Computed values

| formula | system | theory | remark | result |
|---|---|---|---|---|
| pristine Mo(110) | tris(dimethylamino)(methyl)silane adsorbed, cell footprint 1.12 nm², gas pressure set to 10 Pa | transition-state theory on rev-vdW-DF2//r2SCAN+rVV10 | this method missed its lab check on desorption | log10 of the equilibrium fractional coverage by the intact molecule, ignoring reactions (250 °C) -4.1 |
| wet-etch step in which aqueous HF cleaves the Si-H bond of SiGe (modeled as the cluster Si(GeH3)2F-H) | 3 additional explicit water molecules, 1 M etchant, associative mechanism | r2SCAN-D4/SMD//B3LYP-D4 | this method missed its lab check | Gibbs energy of the reactant complex relative to the separated reactants (25 °C) 24.5 kJ/mol; Gibbs energy of the first transition state relative to the separated reactants (Si-F forms and H transfer, 25 °C) 28.4 kJ/mol; Gibbs energy of the intermediate relative to the separated reactants (adduct, 25 °C) 26.6 kJ/mol; Gibbs energy of the second transition state relative to the separated reactants (Si-H breaks and H transfer, 25 °C) 46.0 kJ/mol; Gibbs energy of the product complex relative to the separated reactants (25 °C) -55.1 kJ/mol |
| hydroxylated monoclinic ZrO2(-111), with 4.5 bridging OH per nm², carrying the product of O-H* + MoO2Cl2 → O-MoO2Cl* + HCl | reaction MoO2Cl* + H2 → MoHO2* + HCl, 1.33 nm² cell | HSE06-D3(BJ)//r2SCAN+rVV10 | not checked against measurements; the precursor's own reaction is doubtful | activation barrier (from the adsorbed state) 1.73 eV; transition-state energy (relative to the separated reactants) 1.52 eV; reaction energy (from the separated reactants to the adsorbed products) 1.25 eV; reaction energy (from the separated reactants to the separated products) 1.54 eV; desorption energy of the gaseous product 0.29 eV |
| the reaction TiI4* + SiH3* → TiI3* + SiH3I* on Si/Ti-terminated Ti5Si3(0001) | - | r2SCAN+rVV10//rev-vdW-DF2 | this method puts whole depositions too far uphill; run without spin, with rev-vdW-DF2's change with spin added; the program warned about an electronic state; an adsorbate has partly split | reaction energy (each species adsorbed separately) -0.71 eV |
| gaseous NbF4 | 10 Pa mixed with 100 Pa of N2 | unimolecular rate theory on r2SCAN-D4//PBE0-D3(BJ) | the same calculation in ωB97M-V missed its lab check on main-group rates; a ground state's spin is unsure | log10 of an upper bound on the total one-step unimolecular decomposition rate in s⁻¹ (100 °C) -61.7; log10 of an upper bound on the total one-step unimolecular decomposition rate in s⁻¹ (200 °C) -45.1; log10 of an upper bound on the total one-step unimolecular decomposition rate in s⁻¹ (300 °C) -34.4; log10 of an upper bound on the total one-step unimolecular decomposition rate in s⁻¹ (400 °C) -26.9 |
| amorphous InGaZnO4 (a-InGaZnO4) | O atom (bonded to 2 In, 1 Ga and 1 Zn; 3.60 Å from the defect) at interstitial H (charge +1; as a hydroxyl; nearest metals Zn at 2.3 Å, In at 2.5 Å, Zn at 2.6 Å, Ga at 2.6 Å and Zn at 2.8 Å) | LAK on r2SCAN geometries | such values missed their lab check; a learned potential made the glass; the sign means little, as η is near 1 | quadrupole coupling C_Q of ¹⁷O 2.60 MHz |
| hexagonal BN | Mg replacing B, under the most favourable growth conditions for the dopant, Δμ_Mg = -0.91 eV and Δμ_B = -1.77 eV relative to the elemental phases | r2SCAN+rVV10 with HSE06 band edges | not converged with the cell's size; not checked against measurements | formation energy with Fermi level at valence band top (charge +1) 3.51 eV; formation energy with Fermi level at valence band top (charge 0) 4.75 eV; formation energy with Fermi level at valence band top (charge -1) 6.99 eV; formation energy with Fermi level at valence band top (charge -2) 12.99 eV; formation energy with Fermi level in mid gap 4.23 eV |
| gas-phase dissociative electron attachment e⁻ + GeMe(vinyl) → Ge(vinyl)⁻ + CH3 | - | PBE0-D3(BJ)//ωB97X-D3(BJ) | not checked against measurements | thermochemical threshold energy at 0 K 1.58 eV |
| bond cleavage in HCO* yielding CH* + O* on ε-TaN(10-11) terminated by N atoms | - | rev-vdW-DF2 | this method missed its lab check | activation barrier from the adsorbed reactant 1.16 eV |
| zinc-blende Ge0.5Si0.5 | Ni replacing Ge | hybrid DFT (HSE06) | unreliable, as a larger cell changes the relaxation energy greatly; this method missed its lab check on levels | mean phonon energy (electron capture at charge 0) 31 meV |
| the gas-phase reaction SnCl3(NSi2H6) → SnCl3 + NSi2H6 | NSi2H6: disilylamido | a collision-limit estimate on ωB97M-V//PBE0-D3(BJ) | not checked against measurements | log10 of an upper bound on the high-pressure rate constant in s⁻¹ (200 °C) -16.0; log10 of an upper bound on the high-pressure rate constant in s⁻¹ (300 °C) -9.8; log10 of an upper bound on the high-pressure rate constant in s⁻¹ (400 °C) -5.4 |
| SiON wet-etch step in which OH⁻ cleaves the Si-O bond of the model cluster Si(NH2)(OH)2-OSiH3 in water | 3 additional explicit water molecules, 1 M etchant, associative mechanism | DLPNO-CCSD(T)/CBS//B3LYP-D4 plus ωB97M-V/SMD solvation | this method missed its lab check; the change with temperature is unreliable | log10 of the Eyring rate per bond in s⁻¹ (80 °C, 1 mol/L of etchant) 5.1 |